Q: What does PBEsol give for monoclinic Co₂Ag₃Ru [P2/m, #10]?
A: The formation energy is 0.46 eV/atom.

Q: What does PBE give for rhombohedral In₂CO [R3̄m, #166] (uniaxial ε_[0001] = -2.4%, ε⊥ = 0)?
A: The mean distance to the nearest neighbour is 2.365 Å, the shortest distance from O to its first shell of neighbours is 2.453 Å and the longest distance from O to its first shell of neighbours is 2.453 Å.

Task: estimate the r2SCAN result for a nanosheet of As₂Se₃ (remark: doubtful: it relaxed to a cell whose proportions differ from the given one's by over 8%).
Answer: lowest optical phonon at the zone centre (negative if imaginary) 24.27 cm⁻¹

Task: estimate the GFN1-xTB (tight binding) result for cubic VC ((001)-plane biaxial strain: +2%) (remark: without LO-TO splitting).
Answer: highest zone-center phonon frequency 466 cm-1

Task: estimate the WC result for La2CrO6 [I-42m] (remark: doubtful).
Answer: hole mass (harmonic mean over directions) 2.450 m_e

Task: estimate the PBE result for rhombohedral ordered Sn₀.₆Ge₀.₂Si₀.₂ [R3m, #160].
Answer: lattice constant a 4.421 Å, lattice constant c 53.98 Å, density 4.982 g/cm³, mean distance to the nearest neighbour 2.633 Å, shortest distance from Sn to its first shell of neighbours 2.634 Å and longest distance from Sn to its first shell of neighbours 2.888 Å

Task: estimate the GFN1-xTB (tight binding) result for AlB5N6 [Cm] (remark: doubtful).
Answer: mean electron effective mass 1.89 m_e

Q: What does PET-OMAD-S (machine-learned potential) give for tetragonal PtH₄ [I4₁md, #109] ((001)-plane biaxial strain: +2%)?
A: The energy relative to the unstrained cell is 1.176 meV/atom and the mean in-plane stress, positive in tension is 1.189 GPa.